Calculated properties

formula, space group, theory, E_form [eV atom⁻¹]
SnEuBr4, R-3m, r2SCAN+rVV10, -1.52
Ti5MnFe4, P4/mmm, r2SCAN, -0.20
W2NbMnLi4O12, P1, r2SCAN+U, -2.41
UTl2K3S6, P-1, r2SCAN+rVV10, -1.16
Bi2SnIn, Fm-3m, r2SCAN+rVV10, 0.14
Fe3CuLi3O8, R-3m, r2SCAN+U, -1.60
CsBe2UCl8, R-3, r2SCAN+U, -1.96
Au3CuPt, C2/c, r2SCAN, -0.01
Zr4AsN3, P63/mmc, r2SCAN, -1.70
K2PdVS4, Fddd, r2SCAN+rVV10, -1.08
WV8, I4/mmm, r2SCAN, -0.02
Ba2Mg4Zn3Ga, P-4m2, r2SCAN, -0.15
Sn2Ag4Sr, P42/mnm, r2SCAN, -0.20
RbPbMn2Cl8, P-3, r2SCAN+U+rVV10, -1.47
PtPd2V, P21/m, r2SCAN, -0.34
Tm3HoLi4S8, R-3m, r2SCAN, -2.14
AlIn2La, P4/mmm, r2SCAN, -0.46
Ag3Zr, Pmmn, r2SCAN, -0.03
Sr2MgIr4Ge3, P-4m2, r2SCAN, -0.64
SnGa3Zn4Ba2, P-4m2, r2SCAN, -0.39
PtY4, I-42d, r2SCAN, -0.52
YPbKBr6, P-31c, r2SCAN+rVV10, -1.74
Mg4IrPd2, R-3m, r2SCAN, -0.48
NpCoK2O6, I4/mmm, r2SCAN+U, -2.17
YMgAu2Al2, P-3m1, r2SCAN, -0.69
ZnScGe, P63/mmc, r2SCAN, -0.62
Np3LaRb4Se8, R-3m, r2SCAN+rVV10, -1.87
Mn2SrPN2, P21, r2SCAN, -0.64
ScSrAsO, Pmc21, r2SCAN, -2.32
YCo4In, F-43m, r2SCAN, -0.10
C10H12Br4CoN2, P-1, r2SCAN+rVV10, -0.19
Cu2MnBr6, C2/c, r2SCAN+U+rVV10, -0.65